Computed values

The (11-20) surface of Sc2PBi (P63/mmc) (3.8 Å film) was studied in HSE06 hybrid DFT (remark: doubtful: it includes the strain energy of another functional's geometry), where its surface energy γ equals 0.8 J m⁻².
the (100) YNi₂SiP surface (#107) (d_slab = 3.9 Å) was studied in GGA-PBEsol, where its surface energy γ equals 1.9 J m⁻².
Within HSE12s, the (101̄0) NaRhS₂ surface (#164) (d_slab = 9.3 Å) (remark: doubtful: it includes the strain energy of another functional's geometry) is found to have a surface energy γ of 0.8 J m⁻².
The (100) surface of LaFeSi2 (Cmcm) (8.2 Å film) was studied in GGA-PBEsol, where its surface energy γ equals 1.7 J m⁻².
Within r2SCAN+rVV10, the (001) surface of UPb2TeO8 (P21/c) (11.9 Å film) is found to have a surface energy γ of 0.8 J m⁻².
Within rev-vdW-DF2, the (110) Y₄AgZn surface (#123) (d_slab = 12.5 Å) (remark: doubtful: it includes the strain energy of another functional's geometry) is found to have a surface energy γ of 1.1 J m⁻².
Within GGA-PBEsol, the (100) Ti₂W₂CN surface (#119) (d_slab = 4.2 Å) is found to have a surface energy γ of 2.3 J m⁻².
the (110) RuIrCuAl surface (#99) (d_slab = 8.1 Å) was studied in MACE-MPA-0 (machine-learned potential), where its surface energy γ equals 2.0 J m⁻².
Within DFT-LDA, the (110) B₄CO₄ surface (#82) (d_slab = 8.1 Å) (remark: doubtful: it includes the strain energy of another functional's geometry) is found to have a surface energy γ of 1.6 J m⁻².
the (110) Ca₂AuN surface (#63) (d_slab = 10.3 Å) was studied in r2SCAN+D4 (remark: doubtful: it includes the strain energy of another functional's geometry), where its surface energy γ equals 1.2 J m⁻².
Within HSE06 hybrid DFT, the (110) HfAuAg surface (#123) (d_slab = 5.0 Å) (remark: doubtful: it includes the strain energy of another functional's geometry) is found to have a surface energy γ of 1.2 J m⁻².
the (010) Fe₂Pd₆Cu surface (#69) (d_slab = 10.9 Å) was studied in r2SCAN meta-GGA, where its surface energy γ equals 1.5 J m⁻².
Within MACE-MPA-0 (machine-learned potential), the (101̄0) Sc₂Mn₃Ge surface (#194) (d_slab = 4.2 Å) is found to have a surface energy γ of 1.6 J m⁻².
the (100) BaPtZn₃ surface (#107) (d_slab = 4.4 Å) was studied in HSEsol+SOC (remark: doubtful: it includes the strain energy of another functional's geometry), where its surface energy γ equals 0.8 J m⁻².
Within HSE06 hybrid DFT, the (101) La₄PdNi surface (#124) (d_slab = 7.1 Å) (remark: doubtful: it includes the strain energy of another functional's geometry) is found to have a surface energy γ of 0.8 J m⁻².
Within MACE-MPA-0 (machine-learned potential), the (110) tetragonal cerium dicarbide surface (#139) (d_slab = 7.9 Å) is found to have a surface energy γ of 0.8 J m⁻².
Within PET-OMat-S (machine-learned potential), the (112̄0) Li₂UN₂ surface (#164) (d_slab = 5.2 Å) is found to have a surface energy γ of 1.1 J m⁻².
The (11-20) surface of CoPt2Ni2 (R3m) (9.2 Å film) was studied in GGA-PBEsol, where its surface energy γ equals 2.3 J m⁻².
Within r2SCAN+D3(BJ), the (010) Sr₂Zn₃O₅ surface (#71) (d_slab = 4.2 Å) is found to have a surface energy γ of 1.0 J m⁻².
Within vdW-DF3-opt2, the (001) Ni₄CuSe₈ surface (#216) (d_slab = 14.8 Å) (remark: doubtful: it includes the strain energy of another functional's geometry) is found to have a surface energy γ of 0.5 J m⁻².
Within r2SCAN meta-GGA, the (001) WCr surface (#129) (d_slab = 6.0 Å) is found to have a surface energy γ of 4.0 J m⁻².
the (110) AuCu₂ surface (#139) (d_slab = 4.3 Å) was studied in r2SCAN+SOC (remark: doubtful: it includes the strain energy of another functional's geometry), where its surface energy γ equals 1.2 J m⁻².
the (010) Ca₂AuGe₂ surface (#12) (d_slab = 8.9 Å) was studied in vdW-DF3-opt1 (remark: doubtful: it includes the strain energy of another functional's geometry), where its surface energy γ equals 1.1 J m⁻².
the (111) CrIr₃ surface (#221) (d_slab = 4.4 Å) was studied in mBEEF (remark: doubtful: it includes the strain energy of another functional's geometry), where its surface energy γ equals 2.7 J m⁻².